[r2SCAN-D4//ωB97X-D3(BJ)] gas-phase SH⁺ formation via e⁻ + MoCl₅(SH) → MoCl₅ + SH⁺ + 2e⁻ (remark: not checked against measurements): 0 K thermochemical threshold energy = 11.33 eV
[LC-ωPBE-D3(BJ)/SMD//B3LYP-D4] H₃PO₄-assisted hydrolysis of the Si–N bond in the SiCN cluster model Si(NH₂)₃-NHCH₃ in aqueous solution, associative pathway, second alternative to the lowest one located, 3 additional explicit waters, etchant concentration 1 mol/L (remark: this method missed its lab check; ωB97M-V's Si-N barriers are far below those from measured etch rates): effective activation Gibbs energy at 25 °C (maximum rise above the lowest preceding minimum, reactants included) = 54.6 kJ mol⁻¹
[r2SCAN] elemental silicon (Fd-3m, No. 227), ordered alloy with B substituting for 1 of 16 Si atoms, charge-neutral Si₁₅B cell with F-43m symmetry: average lattice parameter a referred to the host unit cell = 5.340 Å, misfit volume per B solute atom with respect to the pure host = -17.4 Å^3
[r2SCAN+rVV10] bare Ru(0001), reaction HfCl4 → HfCl3* + Cl* at a full inhibitor layer of trimethoxy(propyl)silane (bound by Si(nPr)(OMe)3 → SiC6H15O3* + ½ H2; 1.9 per nm²), less one molecule per cell,, 1.57 nm² cell: Bader net atomic charge of the reacting Hf at the saddle point = 2.04 e, Bader net atomic charge of the reacting Cl at the saddle point = -0.58 e
[PBE0-D3(BJ)//ωB97X-D3(BJ) (ωB97X-V for some structures)] intermediate in the gas-phase ligand metathesis WCl₅ + AlH₃ → WHCl₄ + AlH₂Cl, doublet, with both the old and the new bonds, off the path (remark: not checked against measurements; strong spin-orbit coupling is left out): ΔH(298 K) relative to separated reactants = -148.4 kJ mol⁻¹
[rev-vdW-DF2//r2SCAN+rVV10] clean tungsten (110) surface, reaction Ru(tmm)(CO)3 → Ru(tmm)(CO)3* (between the inhibitors; Ru(tmm)(CO)3 = tricarbonyl(trimethylenemethane)ruthenium) at a full inhibitor layer of (dimethylamino)trimethylsilane (bound by SiMe3(NMe2) → SiC5H14N* + ½ H2; 2.0 per nm²), supercell area of 1.48 nm² (remark: not checked against measurements; the top may be a constrained point on the way into the layer): ΔE‡ relative to the separated reactants = 1.32 eV, Ea from the adsorbed state = 1.60 eV
[detailed balance with unit sticking on rev-vdW-DF2] adsorbed Al(Me-amd)Cl₂ on CoAl(110) with Al/Co termination, Me-amd: N,N'-dimethylacetamidinate (remark: this method missed its lab check on binding energies): log10 of the rate constant for desorption in s⁻¹ at 200 °C = -0.5, log10 of the rate constant for desorption in s⁻¹ at 300 °C = 3.2, log10 of the rate constant for desorption in s⁻¹ at 400 °C = 5.7
[RPBE + defect scattering theory] NiSi (Pnma), Hf on Ni's site (remark: not checked against measurements): direction-averaged residual resistivity per atomic percent in the dilute limit = 43.1 μΩ cm per at.%
[r2SCAN+rVV10] AlN(0001), with NH2 on three in four of the top Al atoms and NH3 on the rest, carrying the product of N-H* + MoO2Cl2 → N-MoO2Cl* + HCl, reaction MoO2Cl* + H2 → MoHOCl(OH)*, 1.00 nm² cell (remark: the polar slab has an unscreened field; the precursor's own reaction is doubtful; the reference surface relaxed to a lower form): Bader net atomic charge of the reacting Mo at the saddle point = 2.39 e, Bader net atomic charge of the reacting O at the saddle point = -1.07 e
[r2SCAN] low-density a-InGaZnO₄ (ρ = 5.53 g/cm³), O atom (bonded to 3 In and 1 Zn at 2.06 to 2.20 Å), melt-quench model no. 8, without defects (remark: such values missed their lab check; a learned potential made the glass): ¹⁷O NMR quadrupolar coupling parameter C_Q = -2.05 MHz, asymmetry parameter η of the electric field gradient tensor = 0.45
[transition-state theory on optB88-vdW//r2SCAN+rVV10] clean copper (111) surface, bis(ethylcyclopentadienyl)ruthenium adsorbed on a full inhibitor layer of acetic acid (bound by AcOH → C2H3O2* + ½ H2; 6.7 per nm²), cell footprint 1.48 nm², gas pressure set to 10 Pa (remark: not checked against measurements; with estimated vibrations): log10(θ) at adsorption-desorption equilibrium for the intact molecule, 250 °C, reactions ignored = -8.9
[one-shot HSE06 on r2SCAN+rVV10 orbitals and geometries] m-ZrO₂ (111) slab in vacuum (P21/c, 8 cation layers), with 4 adsorbed H₂O per face in a 49 Å² surface unit cell (remark: not checked against measurements; sensitive to the arrangement of H; the k-mesh can miss a band edge): E_vac − E_VBM averaged over both surfaces = 7.15 eV, χ (mean of both faces) = 1.77 eV, theoretical VBM–CBM gap (counting any surface states) = 5.4 eV
[a mean-field microkinetic model on rev-vdW-DF2 (worse than guessing on published processes)] Rh deposition on an Rh(211) substrate by thermal ALD with sequential exposures to Rh(C5H7O2)(CO)₂ and B₂H₆, doses: 10 Pa for 2 s then 100 Pa for 10 s, with 5 s purges, acac: acetylacetonate (remark: this model missed its lab check; every site acts as a step edge in the model; the precursor already loosens a ligand as it lands; the model has no sink for the precursor's carbon, so any that stays limits growth; saturation is unsure, as dense layers rebuild the surface; no growth of Rh, with solid B13C2 favoured; that may be false, as this functional puts deposition too far uphill): net Rh GPC at 100 °C = 0.00 atoms/nm²
[scalar-relativistic r2SCAN] Rh–Os pair (neutral atoms, isolated), osmium projectile, rhodium target at rest, energies in the laboratory system, classical scattering by the repulsive branch of the lowest state identified (remark: not checked against measurements): stopping cross section due to elastic nuclear collisions at 285 eV = 625 eV Å², stopping cross section due to elastic nuclear collisions at 855 eV = 1290 eV Å², stopping cross section due to elastic nuclear collisions at 2849 eV = 2580 eV Å², stopping cross section due to elastic nuclear collisions at 8546 eV = 4400 eV Å²
[ωB97M-V/C-PCM//B3LYP-D4 with no outer waters] aqueous complex formation ([Fe(H₂O)₆]^2+ + NO₃^- = [Fe(NO₃)(H₂O)₅]^+ + H₂O), ligand, in any protonation state: nitrate (remark: the same calculation in ωB97M-V/SMD missed its lab check): base-10 logarithm of the binding constant K at 25 °C = 3.6
[RPBE ΔSCF on r2SCAN+rVV10 geometries] adsorbate-free Mo(110), C atom (in C6H18N3Ti; bonded to 3 H and N; C-N 1.44 Å) of the adsorbed product of the step Ti(NMe2)4 → Ti(NMe2)3* + NMe2*, at a coverage of 0.89/nm² (remark: its lab check passed, but had no case like this; the product may have lower forms; the hole is probably overscreened in this small cell): Fermi-referenced C 1s XPS binding energy calibrated to a single measured peak = 285.63 eV
[transition-state theory on ωB97M-V//r2SCAN+rVV10] α-cristobalite SiO2(101) with 4.9 single silanols per nm², etch step (*CH2)(*O)2SiF + HCl(g) → (*O)2SiClF + *CH3 (HCl breaking the Si-C back bond; CH2 in place of one of the site's O neighbours), 1.63 nm² cell (remark: r2SCAN+rVV10 missed its lab check on barriers): base-10 logarithm of the forward rate per unoccupied site in s⁻¹, from the gas at 1 Torr, 25 °C = -32.7, base-10 logarithm of the forward rate per unoccupied site in s⁻¹, from the gas at 1 Torr, 250 °C = -17.6, base-10 logarithm of the forward rate per unoccupied site in s⁻¹, from the gas at 1 Torr, 600 °C = -9.4, log10 of the surface reaction rate constant in s⁻¹ at 25 °C, from the adsorbed state = -29.6, log10 of the surface reaction rate constant in s⁻¹ at 250 °C, from the adsorbed state = -11.6, log10 of the surface reaction rate constant in s⁻¹ at 600 °C, from the adsorbed state = -2.1
[LAK on r2SCAN geometries] a-GaZnO (Ga:Zn = 1:5), O atom (bonded to 1 Ga and 3 Zn at 1.82 to 2.08 Å), melt-quench model no. 2, without defects (remark: such values missed their lab check; a learned potential made the glass): ¹⁷O NMR quadrupolar coupling parameter C_Q = -2.51 MHz
[rev-vdW-DF2] gaseous Y(diglyme)(hfac)3, from the crystal with space group Pna21, 4 formula units per primitive cell, hypothetical packing copied from the Tb analogue: dipole moment = 8.33 D, average yttrium–oxygen bond length = 2.411 Å
[PBEsol ΔSCF on r2SCAN+rVV10 geometries] bare CoSi2(111), ending in a Si-Co-Si trilayer, C atom (bonded to O and S, and to Co of the surface) of intact adsorbed COS, coverage 0.91 per nm² (remark: not checked against measurements; at best metastable, as a reacted form is lower): carbon 1s binding energy plus the work function of the adsorbate-free surface, relative to the 1s binding energy of carbon bonded to oxygen and sulfur in COS vapor = -4.37 eV
[r2SCAN] beta-Si3N4 (P63/m), interstitial Pt, charge 0 (remark: such values missed their lab check; the frozen core may make Si's shifts 10 to 20% too large): mean initial-state Si 2p binding energy shift of 3 atoms at 2.7 Å from the defect centre, relative to the pristine crystal = 0.18 eV, mean initial-state Si 2p binding energy shift of 4 atoms at 3.1 Å from the defect centre, relative to the pristine crystal = 0.15 eV
[HSE06 on r2SCAN+rVV10 geometries] antipolar Pbca phase of Hf₀.₅Zr₀.₅O₂ with Y substituted on 6.25% of the cation sites and 1.56% of the O sites vacant for charge compensation, polar-phase (001) in-plane lattice, ε∥ = +3%, this phase in its lowest-energy epitaxial orientation, single quasirandom Hf₁₅Zr₁₅Y₂O₆₃ supercell (remark: not checked against measurements): energy relative to the polar orthorhombic Pca2_1 film = -12.9 meV per formula unit
[PBEsol] anatase-type TiO₂ doped with 2 Ti-site P and 2 O-site N per 8 formula units, stress-free, lowest-energy arrangement identified (remark: the same calculation in r2SCAN+rVV10 missed its lab check; the rutile cell is partly reconstructed; these methods wrongly put other TiO2 phases below rutile): total-energy difference (this phase minus rutile) = -91.2 meV per formula unit
[scalar-relativistic PBE0] Ti–Mn pair (neutral atoms, isolated), vs. Ecm, classical scattering on the repulsive part of V(r), lowest state found (remark: not checked against measurements): diffusion cross section at 100 eV = 2.78 Å², diffusion cross section at 300 eV = 1.76 Å², diffusion cross section at 1000 eV = 0.983 Å², diffusion cross section at 3000 eV = 0.487 Å²
[r2SCAN] BN (F-43m), O on N's site, net spin 1 μB at charge 0 and 0 μB at charge -1 (remark: one charge is never the lowest (negative U); such energies were too low in their lab check): vertical photoionization energy for electron emission from charge state -1 = 2.15 eV, vertical emission energy for radiative capture of a hole by the defect in charge state -1 = 2.85 eV
[RPBE//rev-vdW-DF2] the reaction CH2C(C)CH2* → CH2CC* + CH2* on Al-terminated RuAl(100) (remark: not checked against measurements): surface reaction energy ΔE, each adsorbate in its own cell = 1.05 eV
[r2SCAN] a-InGaZnO (In:Ga:Zn = 5:1:6), Zn atom (bonded to 3 O; to 4 O without the defect; 2.31 Å from the defect) at an O vacancy holding one H (charge -1; as H on metal; the missing O was bonded to 1 In, 1 Ga and 2 Zn; nearest metals Zn at 2.0 Å, In at 2.1 Å, Zn at 2.3 Å, Ga at 2.4 Å and Zn at 2.9 Å) (remark: such values missed their lab check; a learned potential made the glass; it may ionize in a larger cell; metals trap two of the electrons, and in HSE06 such forms are almost never as stable as charge +1): ⁶⁷Zn quadrupole coupling constant (C_Q) = 53.9 MHz, asymmetry parameter η of the electric field gradient tensor = 0.04
[PBEsol + Boltzmann transport] h-TiAl₂, with b the longer of the a and b axes (remark: the same calculation in r2SCAN missed its lab check): electron mean free path λ along a at 295 K, from the ρλ product and the phonon-limited resistivity = 10.6 nm, electron mean free path λ along b at 295 K, from the ρλ product and the phonon-limited resistivity = 10.5 nm, phonon-limited electron mean free path at 295 K along the c axis, calculated as ρλ divided by the phonon-limited resistivity = 10.1 nm, λe along a (current-weighted, T = 295 K) = 11.4 nm, current-weighted electron MFP along b at 295 K = 11.3 nm, current-weighted electron mean free path along the c axis at 295 K = 11.0 nm
[r2SCAN+rVV10] monoclinic (P21/c) HfO2 with Al on 12.5% of the cation sites and compensating vacancies on 3.12% of the O sites, with the dopants filling adjacent cation planes in turn, normal to the polar phase's b axis, stress-free, Hf28Al4O62 cell (remark: not checked against measurements): short lattice constant of the pseudocubic cell = 5.082 Å, middle pseudocubic lattice parameter = 5.108 Å, largest pseudocubic lattice parameter = 5.284 Å
[RPBE//r2SCAN+rVV10] hydroxylated rutile SnO₂(110) with 4.7 on-top OH and 4.7 bridging OH per square nanometre, reaction O-H* + HfCl4 → O-HfCl3* + HCl (first ligand exchange), surface supercell of 1.29 nm² (remark: r2SCAN+rVV10 missed its lab check on barriers; a higher saddle may lie on the way; a more strongly bound state lies off this path; sensitive to the slab's thickness): activation barrier from the adsorbed state = 0.59 eV, overall barrier height, largest energy difference between any state and a later, higher one, counting desorption = 0.59 eV
[r2SCAN+rVV10+SOC] S_Se defect in a free-standing GaSe monolayer (remark: such values missed their lab check): (-2/0) level relative to the valence band maximum = 3.13 eV, (-2/0) level's depth below the conduction band minimum = -0.56 eV, charge-state transition energy E(0/-2) on the absolute vacuum scale = -2.92 eV
[PBE0-D3(BJ)] gaseous Ti(NMe2)3(NC4H8), NC4H8: pyrrolidino: dipole moment = 0.29 D, HOMO level = -5.76 eV, theoretical E_LUMO − E_HOMO = 5.33 eV, zero point energy = 953.6 kJ mol⁻¹, absolute entropy at 298 K (standard state) = 640 J/(mol K), calculated harmonic wavenumber of the strongest IR absorption band = 2963 1/cm